Calculated properties

Ta2GaB (Cm) | PET-OMat-S (machine-learned potential) | volume: 15 Å³ per atom
In5GaAs2Sb4 (P3m1) | PET-OMat-S (machine-learned potential) | lowest ω_opt(Γ) (< 0 if imaginary): 21.33 cm^-1
CaRhCoP2 (I-4m2), +3% shear strain between [110] and [001] | DFT-PBEsol | DOS within ~0.2 eV of EF: 0.626 states/eV per atom | spin polarization around the Fermi energy: 12.85 % | largest atomic spin magnetic moment: 0.449 μ_B | E_strain: 3.657 meV/atom | τ: 2.703 GPa
Ca3VO4 (P2/c) | DFT-PBEsol | theoretical VBM–CBM gap: 1.1 eV
YLaSi2 (Amm2) | DFT-r2SCAN | total EPC strength λ: 0.379 | conduction-electron mean free path at room temperature: 4.578 nm
In3PTe2 (I4/mmm) | DFT-HSE06 | DOS within ~0.2 eV of EF: 0.280 states/eV per atom
Lu3Y2GaN6 (P-6m2), at the lattice parameters of Sc3Y2GaN6 | DFT-r2SCAN | total (electronic + ionic) dielectric constant: 22
hexagonal W2N3 | optPBE-vdW (remark: without LO-TO splitting) | highest optical phonon frequency at Γ: 680 cm^-1
ZnC4H4S4 (C2) | DFT-PBEsol | mean high-frequency relative permittivity: 3.873 | direction-averaged n(0): 1.968
CuAl6Si2 (P-62m) | rSCAN (remark: doubtful: it includes the strain energy of another functional's geometry) | E_form: 0.0 eV per atom
Hf4ZnAlC2 (P-6m2) | SevenNet-0 (machine-learned potential) | Hill-averaged shear modulus GH: 51.30 GPa | VRH Young's modulus: 135.3 GPa | single-crystal elastic constant C11: 204.7 GPa | single-crystal elastic constant C12: 80.68 GPa | single-crystal elastic constant C13: 96.28 GPa | single-crystal elastic constant C33: 166.2 GPa
RbCdCl3 (P63/mmc), under biaxial strain of -0.75% in the (10-10) plane | DFT-PBEsol (remark: without LO-TO splitting) | highest optical phonon frequency at Γ: 259 cm^-1